First-principles data

RhCoAl₂ (P4/mmm, No. 123), +0.75% uniaxial strain along [100] / PBE / DOS near E_F (about ±0.2 eV): 0.386 states/eV per atom / mean Fermi speed: 3.708 10⁵ m/s / E(ε) − E(0): 0.569 meV/atom / uniaxial stress σ (positive in tension): 2.017 GPa
CuRuCoNi (F-43m) / PBEsol / lattice parameter along the a axis: 5.721 Å / density: 10.01 g/cm³ / average nearest-neighbour interatomic distance: 2.477 Å
ordered Ge₀.₅Si₀.₅O₂ (P2₁2₁2, No. 18) / PBEsol (remark: doubtful) / orientationally averaged effective hole mass (harmonic average): 1.003 mₑ
IrWO5 (Amm2), +0.8% biaxial strain in the (001) plane / PBE / net spin moment: 0.00 μ_B/atom